First-principles data

Formula  Symmetry  Functional  Magnetic ions' share of the states at the poorer edge of that gap [%]
ZnMnFe4O8  F-43m  PBEsol+DMFT at 600 K  47